the alpha′-gallium sesquisulfide (010) surface (space group Cc) (6.6 Å thin film) was studied in PBE, where its electron affinity equals 4.14 eV.
Within MACE-MPA-0 (machine-learned potential), a Hg atom occupying a Cd lattice site in cadmium(II) oxide (space group Fm-3m) (sublattice concentration 1/16) is found to have a substitution energy of 1.89 eV.
A nanosheet of ZnGe2SiTe2 (space group R3m) (1L) was studied in PET-OMat-S (machine-learned potential) (remark: doubtful: it includes the strain energy of another functional's geometry), where its energy of formation equals 0.03 eV/atom.
Within PBEsol, neutral antisite La on the Nb sublattice (site 2 of 2) in LaYNb2O8 (space group C2) (24-atom simulation cell) is found to have a net spin moment of the cell of 2 μB and a largest spin moment on one atom of 0.291 μB.
Within WC, the ordered Hf0.5Zr0.5N (11-20) surface (space group P-6m2) (7.9 Å thin film) is found to have a density of states within about 0.2 eV of the Fermi level of 0.537 states/eV per atom.
As substituting for Sn (next to 3 Si and 1 Sn) in SiSn (space group P3m1) (1 in 12) was studied in PBE, where its density of states within about 0.4 eV of the Fermi level equals 0.260 states/eV per atom.
Pt substituting for Os in LuOs3B2 (space group P6/mmm) (1 in 18) was studied in r2SCAN, where its substitution energy equals -0.78 eV.
VSn2MoO8 (space group Imm2) was studied in LAK (remark: doubtful: it includes the strain energy of another functional's geometry), where its energy of mixing from V3MoO8 and Sn3MoO8 in the Immm structure equals -37.56 meV/atom.
Within PET-OMAD-S (machine-learned potential), a neutral S self-interstitial in 1T-niobium disulphide (space group P-3m1) (biaxially strained by +1% in the (0001) plane, supercell of 27 atoms, niobium-rich) (remark: doubtful: it includes the strain energy of another functional's geometry) is found to have a defect formation energy of 3.98 eV.
the GaVC2 (11-20) surface (space group P63mc) (5.0 Å thin film) was studied in HSE06, where its ionization energy equals 4.87 eV.
Within HSE06, the (11-20) surface of Sn2SSe (space group R-3m) (4.1 Å film) is found to have an ionization energy of 5.24 eV.
Within PBEsol, a neutral vacant Sc site (site 4 of 5) in Sc5InAlN7 (space group Cm) (28-atom simulation cell) is found to have a mean outward shift of the defect site's first shell of neighbours of 0.126 Å and a largest shift of a host atom of 0.183 Å.
Within PBEsol, the (010) surface of LaSbO4 (space group Pbcn) (6.5 Å film) is found to have a mean distance to the nearest neighbour of 2.014 Å, a distance between the film's outermost nuclei of 4.452 Å and a shortest distance between two atoms of 1.920 Å.
A neutral vacant Cu site in ordered CuGa0.5Al0.5O2 (space group C2/m) (+2.4% biaxial strain in the (10-10) plane, 32-atom supercell) was studied in PBEsol, where its mean outward shift of the defect site's first shell of neighbours equals 0.104 Å and its largest shift of a host atom equals 0.108 Å.
As substituting for S (site 2 of 3) in Sn2S3Se (space group Imm2) (1 in 12) was studied in PBE (remark: doubtful: it includes the strain energy of another functional's geometry), where its substitution energy equals 1.57 eV.
ordered As2SSeBr0.5Cl1.5 (space group Pm) was studied in PBE+D3(BJ), where its energy of mixing from As2SSeBr2 and As2SSeCl2 in the P21/m structure equals 0.335 meV/atom.